Calculated properties

[ωB97X-D3(BJ)] gaseous SOF4, name: thionyl tetrafluoride: ZPVE = 0.492 eV, lowest vibrational frequency in the harmonic approximation = 178 cm-1, highest harmonic frequency = 1409 cm-1
[ωB97X-D3(BJ)] gaseous As(O)H⁺, doublet, rearranged, cation of: hydridooxoarsenic: ZPVE = 0.335 eV
[ωB97X-D3(BJ)] gaseous SiMe2(SH)⁻, singlet, anion of: dimethyl(sulfanyl)silicon: ZPVE = 2.230 eV
[ωB97X-D3(BJ)] gaseous LaMe2⁻, singlet, anion of: dimethyllanthanum: ZPVE = 1.775 eV
[ωB97X-D3(BJ)] gaseous SnCl2I, name: dichloroiodotin: ZPVE = 0.077 eV
[ωB97X-D3(BJ)] gaseous Zr(OH), name: hydroxozirconium: ZPVE = 0.329 eV
[ωB97X-D3(BJ)] gaseous SeF3⁺, singlet, cation of: selenium trifluoride: ZPVE = 0.214 eV
[ωB97X-D3(BJ)] gaseous Nb(NH2)⁺, quartet, cation of: amidoniobium: ZPVE = 0.655 eV
[ωB97X-D3(BJ)] gaseous HfCl2(NMe2)2⁻, doublet, anion of: dichlorobis(dimethylamido)hafnium: ZPVE = 4.454 eV
[ωB97X-D3(BJ)] gaseous Rh(PMe3), name: (trimethylphosphine)rhodium: ZPVE = 3.138 eV
[ωB97X-D3(BJ)] gaseous Nb(O)Me3⁻, doublet, anion of: trimethyloxoniobium: ZPVE = 2.845 eV
[ωB97X-D3(BJ)] gaseous ZrMeCl2⁻, singlet, anion of: dichloro(methyl)zirconium (remark: a ground state's spin is unsure): ZPVE = 0.952 eV, lowest vibrational frequency in the harmonic approximation = 66 cm-1, highest harmonic frequency = 3096 cm-1